Computed values

| Crystal | Space group | System | Method | Remark | Result |
|---|---|---|---|---|---|
| amorphous indium gallium zinc oxide with an atomic ratio of In:Ga:Zn = 1:4:1 | - | O vacancy (charge +1; the missing O was bonded to 3 Ga; nearest metals Ga at 1.8 Å, Ga at 2.1 Å, Ga at 3.0 Å, Zn at 3.1 Å and Ga at 3.5 Å) | HSE06 | not checked against measurements; a learned potential made the glass | relative energy E_rel (zero at the mean of the two neighboring charge states, positive for a never-stable form) 0.84 eV |
| V_O with 2 N substituting for 2 adjacent O, near the amorphous HfO2/amorphous In2O3 interface | - | at a depth of 1.0 Å in amorphous HfO2 from interface 1 | HSE06 | one site in one model; involves a charge at which two N have bonded as N2 or its anion | net spin moment of the cell at charge +4 0.00 μB |
| reaction SiH3N(CH3)2* → N(CH3)2* + SiH3* on Co/Si-terminated CoSi(100) precovered with 1.9 (EtCp) per nm² | - | periodic surface cell of 1.56 square nanometres | RPBE//rev-vdW-DF2 | only an estimate, as no saddle converged | apparent activation barrier, referenced to the gas-phase reactant 0.56 eV |
| AlP | F-43m, No. 216 | Zn_Al substitutional defect at a 30° Shockley partial with Al core, Burgers vector 1/6⟨112⟩, line along ⟨110⟩, glide plane (111), core structure: glide set, with its core atoms paired along the line, one defect per 15.5 Å of line | r²SCAN | this method missed its lab check in Si; includes the potential of a charged line, which depends on the cell | binding energy to the dislocation, positive if they attract, Fermi level 55% of the way up the gap, charge +1 at the core and -1 in the bulk 1.10 eV; binding energy to the dislocation in charge state -1 (positive = attractive) -0.04 eV |
| clean GaAs(110) | - | reaction Zn(CH3)2(g) → ZnCH3* + CH3* (dissociative adsorption; ZnCH3 goes to the As atom and CH3 to the Ga atom) at two top atoms that face each other across a trough (bare Ga and bare As), 1.35 nm² cell | HSE06-D3(BJ)//r2SCAN+rVV10 | not checked against measurements | adsorption energy of the reactant before it reacts (negative values mean binding) -0.82 eV; energy change on going from the separated reactants to the product -1.04 eV |
| t-phase Hf0.25Zr0.75O2 (P42/nmc) with 12.5% La (cation-site basis) and 3.12% compensating O vacancies (O-site basis) | - | fully relaxed, single Zr21Hf7La4O62 SQS | HSE06 | the same calculation in r2SCAN+rVV10 missed its lab check; the tetragonal cell is distorted, and is tetragonal only on average | average clamped static dielectric constant 40.7; minimum principal static dielectric constant (clamped, constant strain) 29.9; second-largest principal static permittivity at constant strain 36.9; ε_max^S (static, largest principal value) 55.4 |
| bare Mo(110) | - | Ta atom (bonded to 4 N, and to Mo of the surface) of intact adsorbed Ta(NtBu)(NEt2)3, coverage 0.65 per nm² | r2SCAN ΔSCF on r2SCAN+rVV10 geometries | its lab check passed, but had no case like this; its calibration, in a metal, may not carry over; less sure for a transition metal in a compound | Ta 4f7/2 binding energy (referenced to the Fermi level, calibrated to one measured line) 23.39 eV |
| ZrO2(-111) (monoclinic, clean surface) | - | O atom (bonded to C and Al, and to Zr of the surface) of intact adsorbed AlMe2(OiPr), surface coverage 0.75 nm⁻² | PBEsol ΔSCF on r2SCAN+rVV10 geometries | not checked against measurements | O 1s core-level shift (CLS) referenced to the O with bonded neighbors C and Al in the free Me2Al(OiPr) molecule 0.04 eV |
| reaction Rh(C2H4)2(acac)* → Rh(CH3C(O)CHC(CH2)O)(C2H4)2* + H* on Rh(211) precovered with 5.6 Al per nm² | - | 1.78 nm² cell, acac: acetylacetonate | rev-vdW-DF2 | this method missed its lab check on clean surfaces' barriers; it binds differently on the clean surface | ΔΔE_TS (covered − clean, each vs. gas phase) 0.08 eV |
| InAs | F-43m | under a constant hydrostatic pressure of 8 GPa, in tension along [111], other stresses relaxed, stress and strain counted from the hydrostatic state | RPBE | not checked against measurements | tensile σ_ideal (first true-stress peak) 15.7 GPa; critical engineering strain εc at peak tensile stress 22.5 % |
| substrate-free 1L 2H-WS2 with one Ca adatom | - | - | r2SCAN+rVV10 | - | most stable charge state for EF at midgap 1 e |
| bimolecular gas-phase abstraction step NH2 + Sn(CH3)4 → NH3 + Sn(CH2)(CH3)3 | - | - | transition-state theory with Eckart tunneling on ωB97M-V//ωB97X-D3(BJ) | - | log10 of the bimolecular rate constant in cm³/(molecule·s) at 100 °C (high-pressure limit) -16.6; log10 of the bimolecular rate constant in cm³/(molecule·s) at 200 °C (high-pressure limit) -15.9; log10 of the bimolecular rate constant in cm³/(molecule·s) at 300 °C (high-pressure limit) -15.3; log10 of the bimolecular rate constant in cm³/(molecule·s) at 400 °C (high-pressure limit) -14.9 |
| elementary step SiH2I2* → SiHI2* + H* on NiSi2(111) (Si termination) with CO pre-adsorbed at 7.8 per nm² | - | periodic surface cell of 1.15 square nanometres | optB88-vdW//rev-vdW-DF2 | the same calculation in rev-vdW-DF2 missed its lab check on clean surfaces' barriers; the layer has a lower arrangement that the search missed; the surface itself rearranges; counts from the reactant's rearranged layer; the top may be too high, as its layer is in a higher form than the reactant's; the layer is metastable | apparent activation barrier, referenced to the gas-phase reactant 0.43 eV |
| amorphous Zn2SiO4 network | - | reaction Zn-O + H2 → Zn-H + H-O of one molecule with one Zn-O bond, one site picked for a low TS, d(Zn–O) = 3.36 Å, CN(attacked Zn) = 3 O, CN(leaving O) = 1 Si + 2 Zn, angles to the bond at O = 65°, 113°, 139° | r2SCAN+rVV10 | barely checked against measurements; a learned potential made the glass; other bonds change too; probably about 0.2 eV too low, to judge by coupled cluster on molecules; the search is unsure in glasses with a metal; reducing the cations instead may be far more favourable; the attacked bond doesn't fully break; a higher saddle may lie on the way; counted from a lower form of the glass | energy of the transition state with respect to the separated reactants (free molecule and glass) 0.00 eV |
| amorphous indium gallium zinc oxide with an atomic ratio of In:Ga:Zn = 3:1:1 | - | In atom (bonded to 6 O; to 5 O without the defect; 1.97 Å from the defect) at an O vacancy (charge +2; the missing O was bonded to 2 In and 2 Zn; nearest metals In at 2.0 Å, In at 2.2 Å, Zn at 2.6 Å, Zn at 2.9 Å and Zn at 3.1 Å) | r²SCAN | not checked against measurements; a learned potential made the glass; includes a lasting rearrangement of the glass; without the cell's charged background, about 0.2 eV higher per unit of positive charge; with the core hole its sign may differ | initial-state indium 1s core-electron binding energy minus its mean value in the film without defects 0.70 eV; initial-state In 1s core-level binding energy shift relative to the same atom in the defect-free structure 0.32 eV |
| indium gallium oxide (amorphous, 1 In per 2 Ga) | - | Ga atom (bonded to 5 O; 2.55 Å from the defect) at an O vacancy holding two H (charge +2; as one H on metal and a hydroxyl; the missing O was bonded to 3 Ga; nearest metals Ga at 2.0 Å, Ga at 2.1 Å, Ga at 2.3 Å, Ga at 2.8 Å and Ga at 3.1 Å) | LAK on r2SCAN geometries | such values missed their lab check; a learned potential made the glass | ⁷¹Ga quadrupole coupling C_Q (eQV_zz/h) 8.8 MHz |